Calculated properties

Calculations on BaBe13 [P-6] with r2SCAN yield a total magnetic moment per atom of 0.00 μ_B/atom.

With r2SCAN, we obtain for BaSrSiS4 [Pnma] a total magnetic moment per atom of 0.00 μ_B/atom.

Calculations on W3Te2S4 [C2/c] with r2SCAN+rVV10 yield a total magnetic moment per atom of 0.00 μ_B/atom.

Calculations on Ho2ScHfB8 [P6/mmm] with r2SCAN (remark: 4f moments left out) yield a total magnetic moment per atom of 0.00 μ_B/atom.

With HSE06, we obtain for Li6TeS2 [P-31m] a total magnetic moment per atom of 0.00 μ_B/atom.

Calculations on CuPt14TcO16 [P-1] with r2SCAN (remark: the magnetic order is undecided) yield a total magnetic moment per atom of 0.12 μ_B/atom.

Calculations on ScNb2O6 [P21/c] with r2SCAN (remark: the magnetic order is undecided) yield a total magnetic moment per atom of 0.10 μ_B/atom.

With r2SCAN+rVV10, we obtain for Cs5RbPtTe2 [Amm2] a total magnetic moment per atom of 0.00 μ_B/atom.

With r2SCAN, we obtain for FeCoB8 [P-4m2] a total magnetic moment per atom of 0.07 μ_B/atom.

With r2SCAN+D4, we obtain for 1T-titanium ditelluride a total magnetic moment per atom of 0.00 μ_B/atom.

Calculations on SbAs7O20 [P1] with r2SCAN+rVV10 yield a total magnetic moment per atom of 0.00 μ_B/atom.

With r2SCAN+rVV10, we obtain for Mg2ZnBeTe4 [Pmn21] a total magnetic moment per atom of 0.00 μ_B/atom.